First-principles data

CuGa4AlO8 (space group F-43m) | MVS | near-Fermi-level density of states (DOS, window half-width ≈ 0.4 eV): 0.496 states/eV per atom
Ag2HgGeS2Te2 (space group Fmm2), (110) surface, 6.0 Å film | DFT (LDA) | computed smallest valence-to-conduction band gap at the same k-point: 1.225 eV
trigonal Ta2VMoC2 (space group P3m1), neutral vanadium-on-Mo antisite defect, 24-atom host supercell, chemical potentials taken from the elemental phases | hybrid DFT (HSE06) (remark: doubtful: it includes the strain energy of another functional's geometry) | energy of formation: -0.5 eV
RuRhCoAl (space group P3m1) | DFT (PBEsol) | C12: 136.3 GPa | C13: 141.9 GPa | C33: 440.4 GPa | C44: 95.37 GPa | largest atomic spin magnetic moment: 1.727 μ_B | Hill-averaged Poisson ratio: 0.284